## InGa3Te4 [P6_3mc, #186], Al_Ga center (site 3 of 3), 1 of 18 replaced
rVV10 results
remark: doubtful: the average over energy may be far from the value at the Fermi level itself, and can even change the other way
density of states within about 0.4 eV of the Fermi level: 0.052 states/eV per atom